According to PBE0-D3(BJ) on r2SCAN+rVV10 geometries, one Xe atom in amorphous Si4O5N2 (at one cell's bottleneck, in a ring of 8 Si, 3 N and 5 O atoms, centred 1.74 Å from the nearest atom of the undisturbed glass, closest contact Xe to O 2.68 Å) (remark: not checked against measurements; a learned potential made the glass) has a barrier to permeation (highest point of the easiest path through the glass, relative to the free gas) of 2.61 eV and a barrier to diffusion (highest point of the easiest path through the glass, relative to the lowest site) of 2.31 eV. At the rev-vdW-DF2 on r2SCAN+rVV10 geometries level, one Kr atom in hydrogenated amorphous silicon carbon nitride (SiCN:H) with 39 at.% H (model composition Si36N22C28H54) (at one cell's bottleneck, centred 1.09 Å from the nearest atom of the undisturbed glass, closest contact Kr to H 2.51 Å) (remark: not checked against measurements; the glass is a bond-switching model) shows a barrier to permeation (highest point of the easiest path through the glass, relative to the free gas) of 0.92 eV and a barrier to diffusion (highest point of the easiest path through the glass, relative to the lowest site) of 1.03 eV. According to r2SCAN on r2SCAN+rVV10 geometries, one Kr atom in SiO2 in the amorphous state (at one cell's bottleneck, in a ring of 7 Si and 7 O atoms, centred 2.19 Å from the nearest atom of the undisturbed glass, closest contact Kr to O 2.63 Å) (remark: not checked against measurements; a learned potential made the glass) has a barrier to permeation (highest point of the easiest path through the glass, relative to the free gas) of 2.00 eV and a barrier to diffusion (highest point of the easiest path through the glass, relative to the lowest site) of 1.91 eV. According to PBE0-D3(BJ) on r2SCAN+rVV10 geometries, one HF molecule in amorphous hydrogenated silicon carbide (a-SiC:H) containing 42 at.% hydrogen (Si40C44H60 model) (at one cell's bottleneck, in a ring of 12 Si and 12 C atoms, centred 1.52 Å from the nearest atom of the undisturbed glass, closest contact H to H 1.15 Å) (remark: not checked against measurements; the glass is a bond-switching model) has a barrier to permeation (highest point of the easiest path through the glass, relative to the free gas) of 0.77 eV and a barrier to diffusion (highest point of the easiest path through the glass, relative to the lowest site) of 1.02 eV. According to PBE0-D3(BJ) on r2SCAN+rVV10 geometries, one H2O molecule in methylated silica glass (SiCOH) with equal numbers of methyl groups and Si atoms (simulation cell Si22C22O33H66) (at one cell's bottleneck, centred 1.65 Å from the nearest atom of the undisturbed glass, closest contact H to H 2.07 Å) (remark: not checked against measurements; the glass is a bond-switching model; a lower path may be missing) has a barrier to permeation (highest point of the easiest path through the glass, relative to the free gas) of -0.08 eV and a barrier to diffusion (highest point of the easiest path through the glass, relative to the lowest site) of 0.43 eV. At the r2SCAN on r2SCAN+rVV10 geometries level, one CO2 molecule in phosphosilicate glass (P/Si molar ratio 0.125, simulated as Si32P4O74) (at one cell's bottleneck, in a ring of 8 Si, 2 P and 10 O atoms, centred 2.21 Å from the nearest atom of the undisturbed glass, closest contact C to O 2.60 Å) (remark: not checked against measurements; the glass is a bond-switching model) shows a barrier to permeation (highest point of the easiest path through the glass, relative to the free gas) of 0.86 eV and a barrier to diffusion (highest point of the easiest path through the glass, relative to the lowest site) of 0.96 eV. At the PBE0-D3(BJ) on r2SCAN+rVV10 geometries level, one He atom in Si28B24N54C8H10 model of amorphous SiBCN with 8 at.% hydrogen (at one cell's bottleneck, in a ring of 4 Si, 3 B and 7 N atoms, centred 2.01 Å from the nearest atom of the undisturbed glass, closest contact He to N 2.16 Å) (remark: not checked against measurements; the glass is a bond-switching model) shows a barrier to permeation (highest point of the easiest path through the glass, relative to the free gas) of 0.86 eV and a barrier to diffusion (highest point of the easiest path through the glass, relative to the lowest site) of 0.90 eV. At the r2SCAN on r2SCAN+rVV10 geometries level, one Ne atom in Si40O40N18C10H14 model of amorphous SiOCN with 11 at.% hydrogen (at one cell's bottleneck, in a ring of 9 Si, 6 N and 3 O atoms, centred 1.61 Å from the nearest atom of the undisturbed glass, closest contact Ne to H 1.99 Å) (remark: not checked against measurements; the glass is a bond-switching model) shows a barrier to permeation (highest point of the easiest path through the glass, relative to the free gas) of 0.38 eV and a barrier to diffusion (highest point of the easiest path through the glass, relative to the lowest site) of 0.44 eV. According to rev-vdW-DF2 on r2SCAN+rVV10 geometries, one H2 molecule in porous low-k organosilicate glass (SiCOH) with two methyl groups per three Si atoms (simulated as Si27C18O45H54) (at one cell's bottleneck, centred 2.77 Å from the nearest atom of the undisturbed glass, closest contact H to H 2.72 Å) (remark: not checked against measurements; the glass is a bond-switching model; the top is approximate, as no saddle converged) has a barrier to permeation (highest point of the easiest path through the glass, relative to the free gas) of -0.06 eV and a barrier to diffusion (highest point of the easiest path through the glass, relative to the lowest site) of 0.04 eV. According to rev-vdW-DF2 on r2SCAN+rVV10 geometries, one Ne atom in AlN in the amorphous state (at one cell's bottleneck, in a ring of 4 Al and 4 N atoms, centred 1.68 Å from the nearest atom of the undisturbed glass, closest contact Ne to Al 2.04 Å) (remark: not checked against measurements; a learned potential made the glass; bonds of the glass change) has a barrier to permeation (highest point of the easiest path through the glass, relative to the free gas) of 3.92 eV and a barrier to diffusion (highest point of the easiest path through the glass, relative to the lowest site) of 2.60 eV. According to r2SCAN+rVV10, one H2 molecule in Nb2O5 in the amorphous state (at one cell's bottleneck, in a ring of 6 Nb and 6 O atoms, centred 2.03 Å from the nearest atom of the undisturbed glass, closest contact H to O 2.04 Å) (remark: not checked against measurements; a learned potential made the glass) has a barrier to permeation (highest point of the easiest path through the glass, relative to the free gas) of 0.80 eV, a barrier to diffusion (highest point of the easiest path through the glass, relative to the lowest site) of 0.87 eV and a zero-point correction to the barrier to permeation of 0.16 eV. According to PBE0-D3(BJ) on r2SCAN+rVV10 geometries, one CO molecule in amorphous Si28B6P4O75 (BPSG, 3 B : 2 P : 14 Si) (at one cell's bottleneck, in a ring of 7 Si, 2 B and 9 O atoms, centred 2.34 Å from the nearest atom of the undisturbed glass, closest contact C to O 2.61 Å) (remark: not checked against measurements; the glass is a bond-switching model) has a barrier to permeation (highest point of the easiest path through the glass, relative to the free gas) of 0.51 eV and a barrier to diffusion (highest point of the easiest path through the glass, relative to the lowest site) of 0.78 eV. According to rev-vdW-DF2 on r2SCAN+rVV10 geometries, one CO molecule in hydrogenated amorphous silicon carbonitride (SiCN:H) with 21% H (modelled as Si46N32C26H28) (remark: not checked against measurements; the glass is a bond-switching model; for the intact gas, which may also react with the glass; may be too low, as a cell with no path isn't counted; in some cells the gas reacts beyond the saddle) has a barrier to permeation (highest point of the easiest path through the glass, relative to the free gas, median over 3 cells) of 1.51 eV. At the PBE0-D3(BJ) on r2SCAN+rVV10 geometries level, one He atom in TiO2 in the amorphous state (at one cell's bottleneck, in a ring of 6 Ti and 6 O atoms, centred 1.34 Å from the nearest atom of the undisturbed glass, closest contact He to O 2.02 Å) (remark: not checked against measurements; a learned potential made the glass; bonds of the glass change) shows a barrier to permeation (highest point of the easiest path through the glass, relative to the free gas) of 1.40 eV and a barrier to diffusion (highest point of the easiest path through the glass, relative to the lowest site) of 1.29 eV. According to rev-vdW-DF2 on r2SCAN+rVV10 geometries, one H2O molecule in hydrogenated amorphous Si network (H12Si108) in which 10% of the atoms are H (at one cell's bottleneck, in a ring of 10 Si atoms, centred 1.92 Å from the nearest atom of the undisturbed glass, closest contact O to Si 1.86 Å) (remark: not checked against measurements; a learned potential made the glass; for the intact gas, which may also react with the glass; the gas is partly an ion, which semilocal DFT favours; a lower path may be missing) has a barrier to permeation (highest point of the easiest path through the glass, relative to the free gas) of 3.17 eV and a barrier to diffusion (highest point of the easiest path through the glass, relative to the lowest site) of 3.76 eV. At the r2SCAN+rVV10 level, one CH4 molecule in hydrogenated silicon nitride glass (SiN:H, H atomic fraction 20%) represented by Si44N62H26 (remark: not checked against measurements; the glass is a bond-switching model) shows a barrier to permeation (highest point of the easiest path through the glass, relative to the free gas, median over 5 cells) of 3.77 eV, a barrier to permeation with zero-point energy (highest point of the easiest path through the glass, relative to the free gas, median over 5 cells) of 3.96 eV, a barrier to diffusion (highest point of the easiest path through the glass, relative to the lowest site, median over 5 cells) of 3.38 eV and a barrier to diffusion with zero-point energy (highest point of the easiest path through the glass, relative to the lowest site, median over 5 cells) of 3.44 eV. At the r2SCAN+rVV10 level, one H2 molecule in InGaZnO4 in the amorphous state (at one cell's bottleneck, centred 1.51 Å from the nearest atom of the undisturbed glass, closest contact H to O 1.86 Å) (remark: not checked against measurements; a learned potential made the glass; bonds of the glass change; for the intact gas, which may also react with the glass; the gas reacts beyond the saddle) shows a barrier to permeation (highest point of the easiest path through the glass, relative to the free gas) of 1.73 eV, a barrier to diffusion (highest point of the easiest path through the glass, relative to the lowest site) of 1.72 eV and a zero-point correction to the barrier to permeation of 0.17 eV. According to PBE0-D3(BJ) on r2SCAN+rVV10 geometries, one H2O molecule in hydrogenated amorphous carbon (a-C:H, 36 at.% H, C96H54 cell) (at one cell's bottleneck, in a ring of 28 C atoms, centred 1.41 Å from the nearest atom of the undisturbed glass, closest contact H to C 1.91 Å) (remark: not checked against measurements; the glass is a bond-switching model; for the intact gas, which may also react with the glass) has a barrier to permeation (highest point of the easiest path through the glass, relative to the free gas) of 0.99 eV and a barrier to diffusion (highest point of the easiest path through the glass, relative to the lowest site) of 1.36 eV. According to PBE0-D3(BJ) on r2SCAN+rVV10 geometries, one Kr atom in Al2O3 in the amorphous state (at one cell's bottleneck, centred 1.73 Å from the nearest atom of the undisturbed glass, closest contact Kr to O 2.57 Å) (remark: not checked against measurements; a learned potential made the glass; bonds of the glass change; the gas only turns or shifts at the saddle; one of the path's saddles is unconfirmed, so the barrier may be too low; a lower path may be missing) has a barrier to permeation (highest point of the easiest path through the glass, relative to the free gas) of 6.88 eV and a barrier to diffusion (highest point of the easiest path through the glass, relative to the lowest site) of 4.62 eV. According to PBE0-D3(BJ) on r2SCAN+rVV10 geometries, one triplet O2 molecule in Si36O75H6 model of amorphous SiO2 with a 1:6 OH-to-Si ratio (at one cell's bottleneck, centred 0.63 Å from the nearest atom of the undisturbed glass, closest contact O to H 1.97 Å) (remark: not checked against measurements; the glass is a bond-switching model; the search can miss sites where the gas takes an electron or reacts) has a barrier to permeation (highest point of the easiest path through the glass, relative to the free gas) of 0.84 eV and a barrier to diffusion (highest point of the easiest path through the glass, relative to the lowest site) of 1.04 eV. At the r2SCAN on r2SCAN+rVV10 geometries level, one Xe atom in amorphous sp²-bonded BN (at one cell's bottleneck, in a ring of 8 B and 8 N atoms, centred 2.3 Å from the nearest atom of the undisturbed glass, closest contact Xe to B 2.69 Å) (remark: not checked against measurements; the glass is a bond-switching model) shows a barrier to permeation (highest point of the easiest path through the glass, relative to the free gas) of 4.83 eV and a barrier to diffusion (highest point of the easiest path through the glass, relative to the lowest site) of 3.54 eV. According to r2SCAN+rVV10, one Ar atom in organosilicate glass (SiCOH) with 25% of its bridges as Si-CH2-Si (Si32C16O48H32 model) (at one cell's bottleneck, in a ring of 8 Si, 3 C and 5 O atoms, centred 1.76 Å from the nearest atom of the undisturbed glass, closest contact Ar to H 2.32 Å) (remark: not checked against measurements; the glass is a bond-switching model) has a barrier to permeation (highest point of the easiest path through the glass, relative to the free gas) of 0.56 eV, a barrier to diffusion (highest point of the easiest path through the glass, relative to the lowest site) of 0.77 eV and a zero-point correction to the barrier to permeation of 0.02 eV. At the PBE0-D3(BJ) on r2SCAN+rVV10 geometries level, one Ar atom in Ta2O5 in the amorphous state (at one cell's bottleneck, in a ring of 5 Ta and 5 O atoms, centred 1.35 Å from the nearest atom of the undisturbed glass, closest contact Ar to O 2.48 Å) (remark: not checked against measurements; a learned potential made the glass; bonds of the glass change) shows a barrier to permeation (highest point of the easiest path through the glass, relative to the free gas) of 3.83 eV and a barrier to diffusion (highest point of the easiest path through the glass, relative to the lowest site) of 4.12 eV. According to r2SCAN+rVV10, one NO molecule in fluorinated silica glass (SiOF) at 7 at.% F (simulated as Si36F8O68) (at one cell's bottleneck, in a ring of 11 Si and 11 O atoms, centred 2.02 Å from the nearest atom of the undisturbed glass, closest contact O to F 2.61 Å) (remark: not checked against measurements; the glass is a bond-switching model; the search can miss sites where the gas takes an electron or reacts) has a barrier to permeation (highest point of the easiest path through the glass, relative to the free gas) of 0.30 eV, a barrier to diffusion (highest point of the easiest path through the glass, relative to the lowest site) of 0.63 eV and a zero-point correction to the barrier to permeation of 0.04 eV.